We ran PBEsol on the band of the rock of CH3 bonded to Mo and Si (the 3rd highest in wavenumber of 3 such; one mode per cell) at the reacting site after the step SiMe3(NMe2) → SiMe3* + NMe2* on bare Mo(110) surface (1.1 nm² surface cell) (remark: not checked against measurements; the product may have lower forms) and found that its out-of-plane IR intensity per cell is 0.0 km/mol.
When the band of the N-H stretch of NH bonded to two Si (one mode per cell) at the reacting site after the step N-H* + HfI4 → N-HfI3* + HI on NH2/NH-terminated β-Si3N4(0001) (6.0 NH2 nm⁻², 6.0 NH nm⁻²) (1.5 nm² surface cell) is calculated with r2SCAN+rVV10 (remark: not checked against measurements; the product may have lower forms), the out-of-plane IR intensity per cell is 4.1 km/mol.